compound	symmetry	system	method	average lattice thermal conductivity at 400 K from the Boltzmann transport equation (HSE06) [W m-1 K-1]	smallest principal value of the HSE06 BTE lattice thermal conductivity tensor at 400 K [W m-1 K-1]	highest-to-lowest directional ratio of lattice thermal conductivity κl at 400 K obtained by solving the BTE with HSE06	phonon ⟨Γ/ω⟩ at 400 K (HSE06, BTE) [%]	off-diagonal share of the lattice thermal conductivity at 400 K in an HSE06 BTE calculation [%]
ZnGa2GeP4	I-42m	temperature: 400	Boltzmann equation in the hybrid HSE06	39.86	39.85	1.00	0.90	1.00